Computed values

When HfSn2S6 (space group C2/m) is calculated with r²SCAN+D3(BJ), the ⟨d⟩ from the S site to its 3 NNs is 2.562 Å.

We ran optB88-vdW on RbYIn2Br6 (space group R3) (biaxially strained by +1.6% in the (10-10) plane) and found that its calculated Eg (direct) is 3.327 eV.